Calculated properties

PBEsol predicts that Ca3SbCl3 [Pm-3m] has a formation energy of -1.92 eV per atom.

r2SCAN gives Sc2InGaN4 [Cmmm] a volume of 11.3 Å³ per atom.

SCAN+rVV10 predicts that CdHfN2 [R-3m] (+1.6% biaxial strain in the (0001) plane) has a volume of 12.7 Å³ per atom.

r2SCAN+SOC predicts that tantalum trialuminide [P4/mmm] has a computed band gap of 0.00 eV. In experiments on TaAl3 (I4/mmm), the band gap is 0 eV (metallic, no gap).

rSCAN predicts that BaMgAg [I4/mmm] has a formation energy of -0.18 eV per atom.

PBEsol gives ScIrPtSn [I-4m2] a bulk modulus of 186 GPa.

r2SCAN predicts that BaVO2H [P4/mmm] has a net magnetic moment of 0.40 μB per atom.

revTPSS predicts that Mg2NiZn3 [R-3m] (remark: doubtful: it includes the strain energy of another functional's geometry) has a formation energy of -0.23 eV per atom.

PET-OMat-S (machine-learned potential) gives AlBSb2 [P-4m2] a lowest optical phonon at the zone centre (negative if imaginary) of 54.24 cm⁻¹.

PBEsol predicts that calcium pyroniobate [C2/m] (remark: doubtful) has a mean linear thermal expansion coefficient at 300 K of 2.849 10⁻⁶/K.

HSE06 gives Ag2ZnGeS2Te2 [Fmm2] a formation energy of -0.31 eV per atom.

PET-MAD-S 1.6+D3(BJ) (machine-learned potential) gives Ga7P2Sb5 [R3m] a formation energy of -0.23 eV per atom.